amorphous Al2O3 with 7.2 OH/nm², reaction O-H* + Mo(PhEt)2 → O-Mo(PhEt)(PhEt·H)* (Mo(PhEt)2 = bis(ethylbenzene)molybdenum) at a full inhibitor layer of acetylacetone (enol) (bound by Hacac + OH* → C5H7O2* + H2O; 3.6 per nm²), in-plane cell area 1.11 nm² | r2SCAN+rVV10 (remark: one patch of a glass that a learned potential made; the slab has a lower form) | Bader charge of the reacting O atom at the transition state: -1.44 e | Bader charge of the reacting H atom at the transition state: 0.42 e | Bader charge of the reacting Mo atom at the transition state: 1.27 e | Bader charge of the reacting C atom at the transition state: -0.16 e
methylated amorphous SiO2 (a model of SiOCH), with 2.8 Si-CH3 and 1.4 OH per nm², reaction O-H* + SiH2I2 → O-SiHI2* + H2, 1.45 nm² cell | r2SCAN+rVV10 (remark: one patch of a glass that a learned potential made; the slab may have a lower form) | Bader charge of the reacting O atom at the transition state: -1.56 e | Bader charge of the reacting Si atom at the transition state: 2.61 e
amorphous HfO2 with 6.7 OH/nm², reaction O-H* + HfCp(NMe2)3 → O-Hf(C5H5)(NMe2)2* + HNMe2 (HfCp(NMe2)3 = (cyclopentadienyl)tris(dimethylamido)hafnium) at a full inhibitor layer of acetylacetone (enol) (bound by Hacac + OH* → C5H7O2* + H2O; 3.3 per nm²), in-plane cell area 1.19 nm² | r2SCAN+rVV10 (remark: a surface atom is drawn up, over an unknown barrier; an unconfirmed saddle; one patch of a glass that a learned potential made) | Bader charge of the reacting O atom at the transition state: -1.30 e | Bader charge of the reacting H atom at the transition state: 0.59 e | Bader charge of the reacting Hf atom at the transition state: 2.40 e | Bader charge of the reacting N atom at the transition state: -1.24 e
amorphous InGaZnO4 with 6.9 OH/nm², reaction O-H* + O-Ta(NMe2)4* → (O)2Ta(NMe2)3* + HNMe2 (later ligand exchange; following O-H* + Ta(NMe2)5 → O-Ta(NMe2)4* + HNMe2; the grafted Ta is bonded to two O of the surface), in-plane supercell area 1.16 nm² | r2SCAN+rVV10 (remark: one patch of a glass that a learned potential made) | Bader charge of the reacting O atom at the transition state: -1.26 e | Bader charge of the reacting Ga atom at the transition state: 1.90 e | Bader charge of the reacting H atom at the transition state: 0.58 e | Bader charge of the reacting Ta atom at the transition state: 2.78 e | Bader charge of the reacting N atom at the transition state: -1.21 e
amorphous Ta2O5 with 4.7 OH/nm², reaction O-H* + Ru(tmm)(CO)3 → O-Ru(CO)3(tmm·H)* (Ru(tmm)(CO)3 = tricarbonyl(trimethylenemethane)ruthenium) at a full inhibitor layer of ethanol (bound by EtOH + OH* → C2H5O* + H2O; 4.7 per nm²), less one molecule per cell,, in-plane cell area 1.27 nm² | r2SCAN+rVV10 (remark: one patch of a glass that a learned potential made; the slab has a lower form) | Bader charge of the reacting O atom at the transition state: -1.25 e | Bader charge of the reacting H atom at the transition state: 0.37 e | Bader charge of the reacting Ru atom at the transition state: 0.95 e | Bader charge of the reacting C atom at the transition state: -0.32 e